DFT results

Formula, Space group, Functional, Result
NbAl5, P-62c, DFT-r2SCAN, net spin moment 0.00 μB per atom
rubidium niobate, "Cc, monoclinic", DD-r2SCANH with spin-orbit coupling, "smallest vertical gap relative to the band gap Eg, both from DD-r2SCANH 0.30 eV"